First-principles data

monoclinic InGaZnO4 [P2/m], V_Ga-Al_Ga pair, cation-ordered structure, total magnetic moment 1 μB for q = 0 and 0 μB for q = -1 by DD-r2SCAN (remark: one charge is never the lowest (negative U); such values missed their lab check) -> relaxation energy (charge 0, from the geometry of charge -1) 1.53 eV, Huang Rhys factor (charge 0, from the geometry of charge -1) 53, effective phonon energy (charge 0, along the 0/-1 configuration coordinate) 26 meV, relaxation energy (charge -1, from the geometry of charge 0) 1.64 eV, Huang Rhys factor (charge -1, from the geometry of charge 0) 58, effective phonon energy (charge -1, along the 0/-1 configuration coordinate) 26 meV
4H-SiC [P63mc], Mg on Si's site next to interstitial F, on the hexagonal site of Si, net spin 0 μB at charge -1 and 1 μB at charge -2, in a metastable form at charge -1 by DD-r2SCAN (remark: a lower electronic state was found; one charge is never the lowest (negative U); from an extrapolated curve; such values missed their lab check) -> relaxation energy (charge -2, from the geometry of charge -1) 5.45 eV
ZnO, Bi_Zn, μ_tot(q = +2) = 1 μB, μ_tot(q = +1) = 0 μB by HISS (remark: such values missed their lab check) -> relaxation energy (charge +2, from the geometry of charge +1) 0.78 eV, Huang Rhys factor (charge +2, from the geometry of charge +1) 16, effective phonon energy (charge +2, along the +2/+1 configuration coordinate) 44 meV, relaxation energy (charge +1, from the geometry of charge +2) 0.85 eV, Huang Rhys factor (charge +1, from the geometry of charge +2) 17, effective phonon energy (charge +1, along the +2/+1 configuration coordinate) 44 meV
monoclinic ZrO2 [P2_1/c], As_O, O site with Zr coordination number 4 and average bond distance 2.21 Å, supercell moment 1 μB for charge +4, 0 μB for charge +3 by HISS (remark: it has rearranged away from the named sites; one charge is never the lowest (negative U); such values missed their lab check) -> relaxation energy (charge +4, from the geometry of charge +3) 0.93 eV, Huang Rhys factor (charge +4, from the geometry of charge +3) 21, effective phonon energy (charge +4, along the +4/+3 configuration coordinate) 37 meV, relaxation energy (charge +3, from the geometry of charge +4) 0.95 eV, Huang Rhys factor (charge +3, from the geometry of charge +4) 21, effective phonon energy (charge +3, along the +4/+3 configuration coordinate) 37 meV
bixbyite Sc2O3, V_Sc, Sc site with O coordination number 6 and average bond distance 2.12 Å, supercell moment 0 μB for charge +1, 1 μB for charge 0 by HSE06 (remark: the spin is unsure; may be a broken-symmetry spin state; such values missed their lab check) -> relaxation energy (charge +1, from the geometry of charge 0) 0.94 eV, Huang Rhys factor (charge +1, from the geometry of charge 0) 19, effective phonon energy (charge +1, along the +1/0 configuration coordinate) 42 meV, relaxation energy (charge 0, from the geometry of charge +1) 1.28 eV, Huang Rhys factor (charge 0, from the geometry of charge +1) 24, effective phonon energy (charge 0, along the +1/0 configuration coordinate) 48 meV
diamond cubic Si [Fd-3m], Ga on Si's site next to S on Si's site, net spin 0 μB at charge +1 and 1 μB at charge 0 by r2SCAN (remark: such values missed their lab check) -> relaxation energy (charge +1, from the geometry of charge 0) 0.04 eV, Huang Rhys factor (charge +1, from the geometry of charge 0) 1.6, effective phonon energy (charge +1, along the +1/0 configuration coordinate) 22 meV, relaxation energy (charge 0, from the geometry of charge +1) 0.03 eV, Huang Rhys factor (charge 0, from the geometry of charge +1) 1.5, effective phonon energy (charge 0, along the +1/0 configuration coordinate) 21 meV
wurtzite AlN [P63mc], P on Al's site, net spin 1 μB at charge +1 and 0 μB at charge 0, in a metastable form at charge 0 by DD-r2SCAN (remark: one charge is never the lowest (negative U); such values missed their lab check) -> relaxation energy (charge +1, from the geometry of charge 0) 2.11 eV, relaxation energy (charge 0, from the geometry of charge +1) 2.40 eV
α-Al2O3 [R-3c], V_O-Mg_Al pair, μ_tot(q = +1) = 0 μB, μ_tot(q = 0) = 1 μB by HISS (remark: such values missed their lab check) -> relaxation energy (charge +1, from the geometry of charge 0) 1.68 eV, Huang Rhys factor (charge +1, from the geometry of charge 0) 26, effective phonon energy (charge +1, along the +1/0 configuration coordinate) 57 meV, relaxation energy (charge 0, from the geometry of charge +1) 1.66 eV, Huang Rhys factor (charge 0, from the geometry of charge +1) 26, effective phonon energy (charge 0, along the +1/0 configuration coordinate) 57 meV
rutile TiO2 [P4_2/mnm], Cr_Ti, μ_tot(q = 0) = 2 μB, μ_tot(q = -1) = 3 μB by DD-r2SCAN (remark: depends on the cell's size; such values missed their lab check) -> relaxation energy (charge 0, from the geometry of charge -1) 0.86 eV, Huang Rhys factor (charge 0, from the geometry of charge -1) 26, effective phonon energy (charge 0, along the 0/-1 configuration coordinate) 26 meV, relaxation energy (charge -1, from the geometry of charge 0) 1.09 eV, Huang Rhys factor (charge -1, from the geometry of charge 0) 33, effective phonon energy (charge -1, along the 0/-1 configuration coordinate) 27 meV
rutile GeO2, Ag_Ge, μ_tot(q = -1) = 2 μB, μ_tot(q = -2) = 1 μB by DD-r2SCAN (remark: such values missed their lab check) -> relaxation energy (charge -1, from the geometry of charge -2) 0.97 eV, Huang Rhys factor (charge -1, from the geometry of charge -2) 14, effective phonon energy (charge -1, along the -1/-2 configuration coordinate) 61 meV, relaxation energy (charge -2, from the geometry of charge -1) 0.96 eV, Huang Rhys factor (charge -2, from the geometry of charge -1) 14, effective phonon energy (charge -2, along the -1/-2 configuration coordinate) 59 meV
cubic Y2O3, V_Y, Y site with O coordination number 6 and average bond distance 2.28 Å, supercell moment 2 μB for charge +1, 1 μB for charge 0 by HISS (remark: such values missed their lab check) -> relaxation energy (charge +1, from the geometry of charge 0) 1.37 eV, Huang Rhys factor (charge +1, from the geometry of charge 0) 36, effective phonon energy (charge +1, along the +1/0 configuration coordinate) 34 meV, relaxation energy (charge 0, from the geometry of charge +1) 1.43 eV, Huang Rhys factor (charge 0, from the geometry of charge +1) 35, effective phonon energy (charge 0, along the +1/0 configuration coordinate) 37 meV
zincblende ZnS [F-43m], N_S, μ_tot(q = +1) = 0 μB, μ_tot(q = 0) = 1 μB by DD-r2SCAN (remark: it has rearranged away from the named sites; from an extrapolated curve; such values missed their lab check) -> relaxation energy (charge +1, from the geometry of charge 0) 0.90 eV